Computed values

intermediate IM1 of aqueous-phase Si–N cleavage by HF in the Si3N4 model cluster Si(OH)3-N(SiH3)2, 3 further explicit waters, etchant at 1 mol/L, associative path; at this point: adduct | ωB97M-V/SMD//B3LYP-D4 | Si(central)–N(leaving) Wiberg index: 0.70 | IAO atomic charge at the Si centre: 1.86 e | IAO atomic charge on the departing N atom: -1.33 e | Si–F Wiberg index for the newly created bond: 0.46
clean TiN(100), bis(ethylbenzene)molybdenum adsorbed on a full inhibitor layer of aniline (bound by aniline → C6H6N* + ½ H2; 4.5 per nm²), supercell area of 1.78 nm² | transition-state theory on optB88-vdW//r2SCAN+rVV10 (remark: not checked against measurements; a structure isn't fully relaxed; with estimated vibrations) | Arrhenius desorption activation energy of the intact molecule at 250 °C: 0.80 eV | common logarithm of k_des in s⁻¹ for the molecularly adsorbed species leaving intact at 150 °C: 8.9 | common logarithm of k_des in s⁻¹ for the molecularly adsorbed species leaving intact at 250 °C: 10.8 | common logarithm of k_des in s⁻¹ for the molecularly adsorbed species leaving intact at 350 °C: 12.0
Si substituting for Mo at the (112)[1-10] symmetric tilt grain boundary in C11b MoSi2, 2.44 solute atoms per nm² | r2SCAN + Landauer transport (remark: this method missed its lab check on pure metals' clean boundaries; may not be converged; sensitive to the cell, as the crystal has few channels) | change in specific resistance relative to the clean grain boundary: -3.4 fΩ m² | areal resistance: 11.4 fΩ m² | mean reflection coefficient for electrons: 59.7 % | area-normalised Landauer conductance, G/A: 0.05233 ×10¹⁵ S/m²
clean tungsten (110) surface, ordered monolayer of the alcohol C18H38O (R-OH → RO* + ½ H2, R = octadecyl), packing density 3.54 molecules/nm², 1 per supercell | r2SCAN+rVV10 on rev-vdW-DF2 geometries (remark: this kind of calculation missed its lab check; such changes were mostly too negative) | WF shift vs. uncoated substrate: -2.06 eV